Calculated properties

Crystal, Space group, Functional, NN Pd–Al separation [Å], NN Zn–Al separation [Å], NN Ca–Pd separation [Å]
AlZnPdCa, R3m, r2SCAN, 2.52, 2.62, 2.93